Mo substituting for Ni at the Σ3 (111)[1-10] symmetric tilt grain boundary in CsCl-type NiAl, 3.52 solute atoms per nm² by r2SCAN → smallest distance between an molybdenum atom and any aluminum atom 2.52 angstrom, smallest distance between an molybdenum atom and any nickel atom 2.70 angstrom, Bader charge on the molybdenum solute -1.93 e, solute-induced expansion normal to the boundary (relative to the clean boundary) 0.13 angstrom